Computed values

Formula  Symmetry  Theory  Remark  Result
Ba₂InTiO₆ (barium indium titanium oxide)  Fm3̄m  DFT-r2SCAN  -  atomic volume 14.0 Å³ per atom
LiGaHfCl₆ (lithium gallium hafnium chloride)  P3̄1c  r2SCAN+rVV10  -  m*_DOS (electrons) 2.5 mₑ; conduction-band effective DOS at 300 K 1e+20 per cm³; energy separation between the two lowest conduction bands 0.16 eV; m_h* 0.80 mₑ; effective hole mass for density of states calculations 0.77 mₑ; effective density of states in the valence band at 300 K 1.7e+19 per cm³
CuAl₂S₄ (copper aluminum sulfide)  I4̄2m  DFT-r2SCAN  -  DOS(E_F) 0.43 per eV per atom
MgZr₇ intermetallic  Fm3̄m  DFT-r2SCAN  -  average Bader charge of Mg 1.39 e; average Bader charge of Zr -0.20 e
NdPdSb  P63/mmc  DFT-r2SCAN  metallic, and in good metals electrons carry most of the heat  bulk-to-shear modulus ratio 2.54; v_l 4.03 km/s; shear wave velocity 2.05 km/s; Debye velocity 2.30 km/s; Debye temperature θ_D 236 K; κ_ph,min 0.54 W/mK
CCeNa₂O₇P  P2₁/m  r2SCAN+U  -  VB1–VB2 splitting in the spin channel of the VBM 0.00 eV; energy separation between the spin-up and spin-down valence-band maxima 1.91 eV
RuGa intermetallic  C2/m  DFT-r2SCAN  -  NN Ru–Ga separation 2.55 Å
AgAuTe2S2  P2/c  r2SCAN+rVV10  -  solar absorptance α_s (opaque) 55 %; visible light transmittance of a 10 nm film 27 %; spectral extent of optical hyperbolicity 0.00 eV; average imaginary part of the interband relative permittivity (800–2500 nm) 14
Pd₃AgAu₁₂ intermetallic  P4/mmm  DFT-r2SCAN  -  perceptual lightness L* 80; redness (a*) 3; b* value 1; CIELAB chroma C* 3
Pt₉ZnSn₂ intermetallic  P4/mmm  DFT-r2SCAN  -  5d-projected local density of states at the Fermi level per eV per platinum atom 0.69; 3d-projected local density of states at the Fermi level per eV per zinc atom 0.007; 5s-projected local density of states at the Fermi level per eV per tin atom 0.048; 5p-projected local density of states at the Fermi level per eV per tin atom 0.061
Bi₂Cu₂O₄S₂Y  I4/mmm  r2SCAN+rVV10  -  density of states at the Fermi energy including spin-orbit interaction 0.26 per eV per atom
Sr₂Pt₄InBi₃ intermetallic  P4̄m2  r2SCAN+rVV10  -  EFG tensor eigenvalue V_zz for Sr -0.66 ×10²¹ V/m²; η of the EFG at Sr 0.77; magnitude of C_Q(Sr) 4.88 MHz; highest Sr NQR frequency 0.772 MHz; EFG tensor eigenvalue V_zz for In -3.97 ×10²¹ V/m²; η of the EFG at In 0.00
La₃Zn₄In₄ intermetallic  Immm  DFT-r2SCAN  -  J_s 0.026 T; DOS spin polarization at E_F -17 %
F₁₇Mn₁₂O₇  P1  r2SCAN+U  -  calculated energy band gap 0.76 eV
CdInPS  R3m  r2SCAN+rVV10  -  energy above the ground-state hull 12 meV/atom; cohesive energy E_c 3.21 eV atom⁻¹; ρ_calc 4.76 g/cm^3
Zr3Se  I-4  DFT-r2SCAN  metallic, and in good metals electrons carry most of the heat  bulk-to-shear modulus ratio 2.17; v_l 5.17 km/s; shear wave velocity 2.76 km/s; Debye velocity 3.09 km/s; Debye temperature θ_D 334 K; κ_ph,min 0.79 W/mK
AtCl₂Li₃  Imm2  DFT-r2SCAN  -  atomic volume 24.9 Å³ per atom
Ba2Cu2Zn15  R-3m  DFT-r2SCAN  -  perceptual lightness L* 87; redness (a*) -1; b* value 0.00; CIELAB chroma C* 1
TaCoB₄ (tantalum cobalt boride)  P6/mmm  DFT-r2SCAN  -  unscreened Drude plasma energy 3.13 eV; minimum unscreened plasma energy over polarizations 2.78 eV; lowest plasmon excitation energy 11.28 eV; solar absorptance α_s (opaque) 44 %; visible light transmittance of a 10 nm film 23 %; spectral extent of optical hyperbolicity 0.00 eV
KTl₂AgCl₄ (potassium thallium silver chloride)  Imma  r2SCAN+rVV10  -  K 3p orbital occupancy per atom 6.0; centroid of the occupied K 3p PDOS (E_VBM = 0) -12.20 eV; Tl 6s orbital occupancy per atom 1.9; centroid of the occupied Tl 6s PDOS (E_VBM = 0) -3.68 eV; Tl 6p orbital occupancy per atom 0.8; Ag 4d orbital occupancy per atom 9.9
Ca₂YMoO₆ (calcium yttrium molybdenum oxide)  C2/m  r2SCAN+U  -  formation enthalpy -3.06 eV atom⁻¹
Cs₅LiAs₂ (cesium lithium arsenide)  P6₃/mmc  r2SCAN+rVV10  -  m_h (∥ ab) 1.9 mₑ; c-axis hole mass m_h,c 7.9 mₑ
V₁₂Zn₃Al intermetallic  Pmmm  DFT-r2SCAN  -  smallest vanadium–vanadium separation d_min 2.36 Å; NN V–Zn separation 2.67 Å; NN V–Al separation 2.68 Å
Mg₅Al intermetallic  P6̄2m  DFT-r2SCAN  -  Al 3p orbital occupancy per atom 3.6; aluminum 3p band centre (filled states only, Fermi level at zero) -2.79 eV